First-principles data

* SrCaZnN$_{2}$ (strontium calcium zinc nitride) (I4mm, no. 107): mTASK (remark: doubtful) hole mass (harmonic mean over directions) 0.881 m_e